Calculated properties

With BEEF-vdW on rev-vdW-DF2 geometries, we obtain for an ordered monolayer of the thiol C11H22S (R-SH → RS* + H*, R = undec-10-enyl, H* on a surface anion) on unmodified Cu2O (111) surface (remark: not checked against measurements; a non-stoichiometric surface may be more stable; a small difference, which magnifies errors; at one density or more, the molecules pull a cation off the surface, and may etch it; at one density or more, includes a rearrangement of the surface) an energy change per molecule added on taking the packing density from 3.23 to 4.84 per nm² (negative if energy is released) of -1.6 eV. With BEEF-vdW on rev-vdW-DF2 geometries, we obtain for an ordered monolayer of the thiol C8H18S (R-SH → RS* + ½ H2, R = octyl) on adsorbate-free Mo(110) surface (remark: not checked against measurements; a small difference, which magnifies errors) an energy change per molecule added on taking the packing density from 3.58 to 4.09 per nm² (negative if energy is released) of -2.2 eV and an energy change per molecule added on taking the packing density from 4.09 to 4.77 per nm² (negative if energy is released) of -2.3 eV. With rev-vdW-DF2//r²SCAN+rVV10, we obtain for an inhibitor layer of aniline (bound by aniline + OH* → C6H6N* + H2O) on amorphous InGaZnO4 with 6.9×10¹⁴ OH/cm² (1.16 nm² cell) (remark: r2SCAN+rVV10 missed its lab check on layers' densities and losses; one patch of a glass that a learned potential made; sensitive to the site; the slab has a lower form) a differential adsorption reaction energy per molecule, 0 → 0.9 molecules/nm² (negative = exothermic) of -0.26 eV, a differential adsorption reaction energy per molecule, 0.9 → 1.7 molecules/nm² (negative = exothermic) of -0.03 eV, a differential adsorption reaction energy per molecule, 1.7 → 2.6 molecules/nm² (negative = exothermic) of -0.16 eV, a differential adsorption reaction energy per molecule, 2.6 → 3.4 molecules/nm² (negative = exothermic) of 0.08 eV, a differential adsorption reaction energy per molecule, 3.4 → 4.3 molecules/nm² (negative = exothermic) of 0.26 eV and a differential adsorption reaction energy per molecule, 4.3 → 5.2 molecules/nm² (negative = exothermic) of 0.76 eV. With HSE06-D3(BJ)//r²SCAN+rVV10, we obtain for an inhibitor layer of butylphosphonic acid (bound by BuPO3H2 + OH* → PC4H10O3* + H2O) on W native oxide, modeled as a-WO3 with 4.1 OH/nm² (1.46 nm² cell) (remark: r2SCAN+rVV10 missed its lab check on layers' densities and losses; one patch of a glass that a learned potential made) a differential adsorption reaction energy per molecule, 0 → 0.7 molecules/nm² (negative = exothermic) of -1.25 eV. With r²SCAN+rVV10 on rev-vdW-DF2 geometries, we obtain for an ordered monolayer of the thiol C6H5F9S (R-SH → RS* + ½ H2, R = 1H,1H,2H,2H-perfluorohexyl) on adsorbate-free Ag(111) surface (remark: not checked against measurements; without the metal adatoms that real thiolates bind; a small difference, which magnifies errors) an energy change per molecule added on taking the packing density from 2.32 to 2.78 per nm² (negative if energy is released) of -1.2 eV and an energy change per molecule added on taking the packing density from 2.78 to 3.47 per nm² (negative if energy is released) of -1.3 eV. With RPBE//r²SCAN+rVV10, we obtain for an inhibitor layer of hexamethyldisilazane (bound by SiMe3(NHSiMe3) → Si2C6H18N* + ½ H2) on Cu(111) (clean surface) (1.48 nm² cell) (remark: r2SCAN+rVV10 missed its lab check on layers' densities and losses; this layer may not form) a differential adsorption reaction energy per molecule, 0 → 0.7 molecules/nm² (negative = exothermic) of 1.96 eV, a differential adsorption reaction energy per molecule, 0.7 → 1.3 molecules/nm² (negative = exothermic) of 1.56 eV and a differential adsorption reaction energy per molecule, 1.3 → 2 molecules/nm² (negative = exothermic) of 2.41 eV. Calculations on an inhibitor layer of 1,3-dimethylimidazol-2-ylidene (bound by IMe + H* → C5H9N2*) on amorphous SiO2 with 4.1×10¹⁴ OH/cm² (1.45 nm² cell) with rev-vdW-DF2//r²SCAN+rVV10 (remark: r2SCAN+rVV10 missed its lab check on layers' densities and losses; one more molecule would fit; one patch of a glass that a learned potential made; the slab has a lower form) yield a differential adsorption reaction energy per molecule, 0 → 0.7 molecules/nm² (negative = exothermic) of -2.24 eV and a differential adsorption reaction energy per molecule, 0.7 → 1.4 molecules/nm² (negative = exothermic) of -1.55 eV. With optB88-vdW//r²SCAN+rVV10, we obtain for an inhibitor layer of bis(dimethylamino)dimethylsilane (bound by SiMe2(NMe2)2 → SiC4H12N* + C2H6N*) on TiN (100), bare (1.78 nm² cell) (remark: r2SCAN+rVV10 missed its lab check on layers' densities and losses) a differential adsorption reaction energy per molecule, 0 → 0.6 molecules/nm² (negative = exothermic) of -1.41 eV, a differential adsorption reaction energy per molecule, 0.6 → 1.1 molecules/nm² (negative = exothermic) of -1.55 eV and a differential adsorption reaction energy per molecule, 1.1 → 1.7 molecules/nm² (negative = exothermic) of 0.96 eV.